Calculated properties

* amorphous SiO2 with a surface OH density of 4.1 nm⁻², surface O atom (bonded to H and Si; 0.4 Å below the surface's top heavy atom; one of 4 alike): r2SCAN+rVV10 (remark: one small patch, and a learned potential made the glass; the surface is metastable, as it has a lower form) interatomic distance between bonded O and H atoms 0.96 Å, interatomic distance between bonded O and Si atoms 1.62 Å